First-principles data

formula & case & method & remark & specific resistance added to the clean boundary's [fΩ m²] & specific resistance [fΩ m²] & mean electron reflection probability [%] & Landauer conductance per area [×10¹⁵ S/m²] \\
\hline
phosphorus at the symmetric [11̄0] tilt boundary Σ3 (112) of fcc copper & substituting for Cu, 3.19 solute atoms per nm² & PBEsol + Landauer transport & the same calculation in r2SCAN missed its lab check on pure metals' clean boundaries; may not be converged & 0.246 & 0.350 & 28.3 & 0.8091 \\